Calculated properties

compound & symmetry & case & theory & E_f [eV] \\
\hline
TlGeSbBr6 & #149 & neutral hydrogen interstitial defect, 27-atom supercell, referenced to the pure elements & r²SCAN & 2.24 \\